Simulation summary

Compound & Symmetry & Method & Remark & Electrons' part of the Pockels coefficient (r22) [pm/V] & Electrons' part of the Pockels coefficient (r41) [pm/V] \\
\hline
Al1 La1 O6 W1 & No. 149 & r2SCAN & signs depend on the cell's orientation & 0.93 & 0.00 \\